{"compound": "low-density a-InGaZnO4 model with ρ = 5.53 g·cm⁻³", "system": "O atom (bonded to 1 Ga and 2 Zn at 1.82 to 1.98 Å), defect-free quenched configuration #7", "method": "HSE06 on r²SCAN geometries", "remark": "such values missed their lab check; a learned potential made the glass", "¹⁷O C_Q [MHz]": 5.77}